Simulation summary

## orthorhombic sodium copper hydride (Na2CuH3) (Cmce), calcium incorporated on the sodium sublattice, site 8f at 0 0.15 0.57
DD-RSH-CAM results
(1+/1-) CTL above the VBM: 3.73 eV
(1+/1-) CTL below the CBM: 1.07 eV

## CdGeN2 (I-42d), Ge vacancy
r2SCAN with HSE06 band edges results
(4+/2+) CTL above the VBM: 0.51 eV
(4+/2+) CTL below the CBM: 1.51 eV

## SbPS4 (P-1), S on Sb's site, site 2i at 0.14 0.98 0.34
DD-RSH-CAM results
remark: further charges may be stable
(1+/1-) CTL above the VBM: 1.13 eV
(1+/1-) CTL below the CBM: 2.09 eV

## monoclinic indium gallium zinc oxide (InGaZnO4) (P2/m), lithium incorporated on the zinc sublattice next to tin incorporated on the gallium sublattice, an ordered alloy
PBE0 results
(2+/1+) CTL above the VBM: 0.40 eV
(1+/0) CTL above the VBM: 0.58 eV

## beta-Ga2O3 (C2/m), lithium incorporated on the gallium sublattice next to nitrogen incorporated on the oxygen sublattice
HSE06 results
(0/2-) CTL above the VBM: 2.59 eV
(0/2-) CTL below the CBM: 1.60 eV
(2-/3-) CTL above the VBM: 3.79 eV
(2-/3-) CTL below the CBM: 0.39 eV

## orthorhombic barium yttrium telluride (BaY2Te4) (Pnma), potassium incorporated on the barium sublattice
r2SCAN+rVV10 with HSE06 band edges results
(0/1-) CTL above the VBM: 0.03 eV
(0/1-) CTL below the CBM: 1.38 eV

## monoclinic Bi2Te2O5(TeO3)2, iron incorporated on the tellurium sublattice, site 4e at 0.04 0.16 0.25
HSE06 results
remark: further charges may be stable
(1-/2-) CTL above the VBM: 2.09 eV
(1-/2-) CTL below the CBM: 1.98 eV

## cubic antiperovskite K3OI, hydrogen interstitial
DD-RSH-CAM results
(1+/1-) CTL above the VBM: 3.83 eV
(1+/1-) CTL below the CBM: 0.41 eV

## cubic ordered In0.75Ga0.25P (P-43m), magnesium incorporated on the indium sublattice
HSE06 results
(0/1-) CTL above the VBM: 0.05 eV
(0/1-) CTL below the CBM: 1.52 eV

## tetragonal AgIn3P2Te2 (P-4m2), vacant silver site
r2SCAN+rVV10 with HSE06 band edges results
(0/1-) CTL above the VBM: 0.05 eV
(0/1-) CTL below the CBM: 0.68 eV

## monoclinic ScVO2(SeO3)2 (P2_1/c), chlorine incorporated on the oxygen sublattice, site 4e at 0.42 0.06 0.13
r2SCAN with HSE06 band edges results
(1+/0) CTL above the VBM: 1.84 eV
(1+/0) CTL below the CBM: 2.12 eV

## m-HfO2, niobium incorporated on the hafnium sublattice
HSE06 results
(1+/0) CTL above the VBM: 3.52 eV
(1+/0) CTL below the CBM: 2.19 eV
(0/1-) CTL above the VBM: 4.28 eV
(0/1-) CTL below the CBM: 1.44 eV

## rhombohedral SrCaNF (R3m), lithium incorporated on the calcium sublattice
r2SCAN with HSE06 band edges results
remark: further charges may be stable
(0/1-) CTL above the VBM: 0.78 eV
(0/1-) CTL below the CBM: 2.07 eV

## orthorhombic CuBSe2 (Pna2_1), hydrogen interstitial
HSE06 results
(1+/1-) CTL above the VBM: 0.43 eV
(1+/1-) CTL below the CBM: 2.18 eV

## monoclinic ordered Hf0.5Zr0.5O2 (Pc), tungsten incorporated on the hafnium sublattice, an ordered alloy
r²SCAN results
remark: some electrons of W_Hf(-4) may be the host's own; some electrons of W_Hf(-6) may be the host's own; W_Hf(-6) may not be converged; the host may rearrange around W_Hf(-6)
(4-/6-) CTL above the VBM: 4.73 eV

## hexagonal yttrium fluoride (YF3) (P6_3/m), oxygen incorporated on the fluorine sublattice
r2SCAN with HSE06 band edges results
(2+/1+) CTL above the VBM: 1.31 eV
(2+/1+) CTL below the CBM: 9.12 eV
(1+/0) CTL above the VBM: 1.75 eV
(1+/0) CTL below the CBM: 8.68 eV
(0/1-) CTL above the VBM: 4.18 eV
(0/1-) CTL below the CBM: 6.25 eV

## rhombohedral barium vanadium oxide (Ba3V2O8) (R-3m), oxygen self-interstitial
r2SCAN with HSE06 band edges results
(1-/2-) CTL above the VBM: 3.30 eV
(1-/2-) CTL below the CBM: 2.08 eV

## trigonal BiB2O4F (P3_2), tin incorporated on the bismuth sublattice
r2SCAN with HSE06 band edges results
(1+/1-) CTL above the VBM: 2.81 eV
(1+/1-) CTL below the CBM: 3.14 eV

## triclinic Ca4P6O19 (P-1), carbon incorporated on the oxygen sublattice, site 2i at 0.39 0.73 0.72
HSE06 results
(2+/1+) CTL above the VBM: 2.32 eV
(2+/1+) CTL below the CBM: 5.11 eV
(1+/0) CTL above the VBM: 2.94 eV
(1+/0) CTL below the CBM: 4.49 eV
(0/1-) CTL above the VBM: 2.95 eV
(0/1-) CTL below the CBM: 4.48 eV

## K4BeP2 (R-3m), Cu on Be's site
r2SCAN+rVV10 with HSE06 band edges results
remark: further charges may be stable
(0/1-) CTL above the VBM: 1.52 eV
(0/1-) CTL below the CBM: 0.37 eV

## monoclinic La4N2Se3 (C2/c), carbon incorporated on the nitrogen sublattice
HSE06 results
(3+/2+) CTL above the VBM: 1.58 eV
(3+/2+) CTL below the CBM: 0.81 eV

## orthorhombic cesium terbium zinc selenide (CsTbZnSe3) (Cmcm), iron incorporated on the zinc sublattice
r2SCAN+rVV10 with HSE06 band edges results
remark: 4f levels left out
(1+/0) CTL above the VBM: 1.00 eV
(1+/0) CTL below the CBM: 1.99 eV
(0/1-) CTL above the VBM: 1.94 eV
(0/1-) CTL below the CBM: 1.05 eV

## baddeleyite (ZrO2), aluminum incorporated on the zirconium sublattice next to calcium incorporated on the zirconium sublattice
r²SCAN results
remark: the host may rearrange around Al_Zr–Ca_Zr(-1)
(1-/3-) CTL above the VBM: 1.11 eV

## monoclinic ordered ZnSnAs0.5P1.5 (C2), oxygen incorporated on the phosphorus sublattice, site 2b at 0 0.78 0.5
HSE06 results
remark: further charges may be stable
(1+/1-) CTL above the VBM: 0.76 eV
(1+/1-) CTL below the CBM: 0.63 eV